First-principles data

Ag16Sn7RuTe8S16 (P1, triclinic) by r2SCAN+rVV10 → crystallographic density Dx 5.62 g/cc, E_compound − E_competing phases 104 meV per atom, energy of cohesion 3.36 eV per atom